We ran transition-state theory on r²SCAN+rVV10 on tris(dimethylamino)silane adsorbed on amorphous SiO2 with 4.1 OH per nm² (1.45 nm² cell) (remark: not checked against measurements; one patch of a glass that a learned potential made; the slab has a lower form) and found that its Arrhenius parameter E_a of molecular desorption at 250 °C is 1.15 eV, its log10 of the pre-exponential factor for molecular desorption in s⁻¹ at 250 °C is 19.8, its log10 of the rate coefficient for molecular desorption in s⁻¹ at 150 °C is 6.1, its log10 of the rate coefficient for molecular desorption in s⁻¹ at 250 °C is 8.7, its log10 of the rate coefficient for molecular desorption in s⁻¹ at 350 °C is 10.5 and its log10 of the rate coefficient for molecular desorption in s⁻¹ at 450 °C is 11.7.

We ran transition-state theory on ωB97M-V//r²SCAN+rVV10 on HfCl4 adsorbed on a full inhibitor layer of ethanol (bound by EtOH + OH* → C2H5O* + H2O; 5.4 per nm²), less one molecule per cell, on non-crystalline Al2O3 with 7.2 surface OH groups per square nanometer (1.11 nm² cell) (remark: not checked against measurements; one patch of a glass that a learned potential made; the slab has a lower form; with estimated vibrations) and found that its Arrhenius parameter E_a of molecular desorption at 250 °C is 1.66 eV, its log10 of the rate coefficient for molecular desorption in s⁻¹ at 150 °C is -2.1, its log10 of the rate coefficient for molecular desorption in s⁻¹ at 250 °C is 1.7 and its log10 of the rate coefficient for molecular desorption in s⁻¹ at 350 °C is 4.3.

When aniline adsorbed on β-Si3N4(0001) with 6.0 Si-H and 6.0 NH per nm² (1.50 nm² cell) is calculated with transition-state theory on ωB97M-V//r²SCAN+rVV10 (remark: not checked against measurements), the Arrhenius parameter E_a of molecular desorption at 250 °C is 0.59 eV, the log10 of the rate coefficient for molecular desorption in s⁻¹ at 150 °C is 9.8, the log10 of the rate coefficient for molecular desorption in s⁻¹ at 250 °C is 11.2, the log10 of the rate coefficient for molecular desorption in s⁻¹ at 350 °C is 12.1 and the log10 of the rate coefficient for molecular desorption in s⁻¹ at 450 °C is 12.7.

We ran transition-state theory on rev-vdW-DF2//r²SCAN+rVV10 on MoCl5 adsorbed on a full inhibitor layer of 1,2,4-triazole (bound by triazole → C2H3N3*; 2.6 per nm²), less one molecule per cell, on bare Mo(110) (1.54 nm² cell) (remark: not checked against measurements; with estimated vibrations) and found that its Arrhenius parameter E_a of molecular desorption at 400 °C is 6.42 eV, its log10 of the rate coefficient for molecular desorption in s⁻¹ at 250 °C is -43.9, its log10 of the rate coefficient for molecular desorption in s⁻¹ at 400 °C is -30.0 and its log10 of the rate coefficient for molecular desorption in s⁻¹ at 550 °C is -21.3.

When H2O adsorbed on a full inhibitor layer of (dimethylamino)trimethylsilane (bound by SiMe3(NMe2) + H* → SiC3H9* + C2H7N; 2.7 per nm²) on amorphous MoO3, OH coverage 4.1 nm⁻² (native MoOx model) (1.46 nm² cell) is calculated with transition-state theory on optB88-vdW//r²SCAN+rVV10 (remark: r2SCAN+rVV10 missed its lab check on layers' densities and losses; one patch of a glass that a learned potential made), the Arrhenius parameter E_a of molecular desorption at 250 °C is 0.30 eV, the log10 of the rate coefficient for molecular desorption in s⁻¹ at 150 °C is 12.1 and the log10 of the rate coefficient for molecular desorption in s⁻¹ at 250 °C is 12.8.

We ran transition-state theory on r²SCAN+rVV10 on (benzene)(1,3-cyclohexadiene)ruthenium adsorbed on a full inhibitor layer of bis(dimethylamino)dimethylsilane (bound by SiMe2(NMe2)2 → SiC4H12N* + C2H6N*; 1.1 per nm²), less one molecule per cell, on clean (100)-oriented TiN surface (1.78 nm² cell) (remark: not checked against measurements; with estimated vibrations) and found that its Arrhenius parameter E_a of molecular desorption at 250 °C is 0.86 eV, its log10 of the pre-exponential factor for molecular desorption in s⁻¹ at 250 °C is 17.9, its log10 of the rate coefficient for molecular desorption in s⁻¹ at 150 °C is 7.7, its log10 of the rate coefficient for molecular desorption in s⁻¹ at 250 °C is 9.7 and its log10 of the rate coefficient for molecular desorption in s⁻¹ at 350 °C is 11.0.

When bis(ethylcyclopentadienyl)ruthenium adsorbed on a full inhibitor layer of N,N-dimethylaniline (bound by PhNMe2 → C8H10N* + ½ H2; 1.9 per nm²) on bare Ru(0001) slab (1.57 nm² cell) is calculated with transition-state theory on r²SCAN+rVV10 (remark: not checked against measurements; with estimated vibrations), the Arrhenius parameter E_a of molecular desorption at 250 °C is 0.78 eV, the log10 of the pre-exponential factor for molecular desorption in s⁻¹ at 250 °C is 18.2, the log10 of the rate coefficient for molecular desorption in s⁻¹ at 150 °C is 8.9, the log10 of the rate coefficient for molecular desorption in s⁻¹ at 250 °C is 10.7 and the log10 of the rate coefficient for molecular desorption in s⁻¹ at 350 °C is 11.9.

When isopropoxodimethylaluminium adsorbed on a full inhibitor layer of (dimethylamino)trimethylsilane (bound by SiMe3(NMe2) → SiC5H14N* + ½ H2; 2.0 per nm²), less one molecule per cell, on bare W(110) (1.48 nm² cell) is calculated with transition-state theory on r²SCAN+rVV10 (remark: not checked against measurements; with estimated vibrations), the Arrhenius parameter E_a of molecular desorption at 250 °C is 2.87 eV, the log10 of the pre-exponential factor for molecular desorption in s⁻¹ at 250 °C is 19.9, the log10 of the rate coefficient for molecular desorption in s⁻¹ at 150 °C is -14.3, the log10 of the rate coefficient for molecular desorption in s⁻¹ at 250 °C is -7.8 and the log10 of the rate coefficient for molecular desorption in s⁻¹ at 350 °C is -3.3.

We ran transition-state theory on ωB97M-V//r²SCAN+rVV10 on H2 adsorbed on a full inhibitor layer of acetic acid (bound by AcOH + OH* → C2H3O2* + H2O; 6.7 per nm²) on non-crystalline HfO2 with 6.7 surface OH groups per square nanometer (1.19 nm² cell) (remark: r2SCAN+rVV10 missed its lab check on layers' densities and losses; one patch of a glass that a learned potential made) and found that its Arrhenius parameter E_a of molecular desorption at 250 °C is 0.02 eV, its log10 of the rate coefficient for molecular desorption in s⁻¹ at 150 °C is 12.3, its log10 of the rate coefficient for molecular desorption in s⁻¹ at 250 °C is 12.3, its log10 of the rate coefficient for molecular desorption in s⁻¹ at 350 °C is 12.3 and its log10 of the rate coefficient for molecular desorption in s⁻¹ at 450 °C is 12.3.

We ran transition-state theory on rev-vdW-DF2//r²SCAN+rVV10 on pyridine adsorbed on disordered RuO2 on Ru(0001) with an OH density of 3.8 nm⁻² (ruthenium native-oxide model) (1.57 nm² cell) (remark: not checked against measurements; includes a rearrangement of the surface; its electronic state is in doubt; one patch of a glass that a learned potential made) and found that its Arrhenius parameter E_a of molecular desorption at 250 °C is 1.23 eV, its log10 of the rate coefficient for molecular desorption in s⁻¹ at 150 °C is 2.6, its log10 of the rate coefficient for molecular desorption in s⁻¹ at 250 °C is 5.5, its log10 of the rate coefficient for molecular desorption in s⁻¹ at 350 °C is 7.4 and its log10 of the rate coefficient for molecular desorption in s⁻¹ at 450 °C is 8.7.

We ran transition-state theory on optB88-vdW//r²SCAN+rVV10 on H2 adsorbed on AlN(0001), with NH2 on three in four of the top Al atoms and NH3 on the rest, carrying the product of N-H* + Mo(NtBu)2(NMe2)2 → N-Mo(NtBu)2(NMe2)* + HNMe2 (1.00 nm² cell) (remark: not checked against measurements; the polar slab has an unscreened field; the precursor's own reaction is doubtful) and found that its Arrhenius parameter E_a of molecular desorption at 250 °C is 0.04 eV, its log10 of the rate coefficient for molecular desorption in s⁻¹ at 150 °C is 11.3, its log10 of the rate coefficient for molecular desorption in s⁻¹ at 250 °C is 11.4, its log10 of the rate coefficient for molecular desorption in s⁻¹ at 350 °C is 11.4 and its log10 of the rate coefficient for molecular desorption in s⁻¹ at 450 °C is 11.4.

We ran transition-state theory on r²SCAN+rVV10 on PH3 adsorbed on bare Si0.5Ge0.5(100) in the p(2×2) buckled-dimer reconstruction (1.22 nm² cell) (remark: not checked against measurements; one random arrangement of the alloy) and found that its Arrhenius parameter E_a of molecular desorption at 250 °C is 1.14 eV, its log10 of the pre-exponential factor for molecular desorption in s⁻¹ at 250 °C is 15.7, its log10 of the rate coefficient for molecular desorption in s⁻¹ at 150 °C is 2.1, its log10 of the rate coefficient for molecular desorption in s⁻¹ at 250 °C is 4.7, its log10 of the rate coefficient for molecular desorption in s⁻¹ at 350 °C is 6.4 and its log10 of the rate coefficient for molecular desorption in s⁻¹ at 450 °C is 7.7.

When bis(ethylcyclopentadienyl)ruthenium adsorbed on a full inhibitor layer of aniline (bound by aniline → C6H6N* + ½ H2; 2.0 per nm²) on bare Co(0001) (1.47 nm² cell) is calculated with transition-state theory on rev-vdW-DF2//r²SCAN+rVV10 (remark: not checked against measurements; the inhibitors move aside, over an unknown barrier; with estimated vibrations), the Arrhenius parameter E_a of molecular desorption at 250 °C is 0.89 eV, the log10 of the rate coefficient for molecular desorption in s⁻¹ at 150 °C is 7.6, the log10 of the rate coefficient for molecular desorption in s⁻¹ at 250 °C is 9.7 and the log10 of the rate coefficient for molecular desorption in s⁻¹ at 350 °C is 11.1.

When H2 adsorbed on a full inhibitor layer of acetylacetone (enol) (bound by Hacac + OH* → C5H7O2* + H2O; 3.1 per nm²) on non-crystalline Ta2O5 with 4.7 surface OH groups per square nanometer (1.27 nm² cell) is calculated with transition-state theory on optB88-vdW//r²SCAN+rVV10 (remark: r2SCAN+rVV10 missed its lab check on layers' densities and losses; one patch of a glass that a learned potential made; the slab has a lower form), the Arrhenius parameter E_a of molecular desorption at 250 °C is 0.04 eV, the log10 of the rate coefficient for molecular desorption in s⁻¹ at 150 °C is 12.0, the log10 of the rate coefficient for molecular desorption in s⁻¹ at 250 °C is 12.1, the log10 of the rate coefficient for molecular desorption in s⁻¹ at 350 °C is 12.2 and the log10 of the rate coefficient for molecular desorption in s⁻¹ at 450 °C is 12.2.

We ran transition-state theory on optB88-vdW//r²SCAN+rVV10 on aniline adsorbed on bare NiSi(010) surface, indexed in Pnma with b as the shortest axis (1.13 nm² cell) (remark: not checked against measurements; the slab has a lower form) and found that its Arrhenius parameter E_a of molecular desorption at 250 °C is 1.78 eV, its log10 of the rate coefficient for molecular desorption in s⁻¹ at 150 °C is -1.2, its log10 of the rate coefficient for molecular desorption in s⁻¹ at 250 °C is 2.9, its log10 of the rate coefficient for molecular desorption in s⁻¹ at 350 °C is 5.7 and its log10 of the rate coefficient for molecular desorption in s⁻¹ at 450 °C is 7.6.

We ran transition-state theory on r²SCAN+rVV10 on pyridine adsorbed on Cu2O(100) with 5.6 bridging OH/nm² (model of native copper oxide) (1.43 nm² cell) (remark: not checked against measurements) and found that its Arrhenius parameter E_a of molecular desorption at 250 °C is 0.66 eV, its log10 of the pre-exponential factor for molecular desorption in s⁻¹ at 250 °C is 16.2, its log10 of the rate coefficient for molecular desorption in s⁻¹ at 150 °C is 8.3, its log10 of the rate coefficient for molecular desorption in s⁻¹ at 250 °C is 9.9, its log10 of the rate coefficient for molecular desorption in s⁻¹ at 350 °C is 10.9 and its log10 of the rate coefficient for molecular desorption in s⁻¹ at 450 °C is 11.6.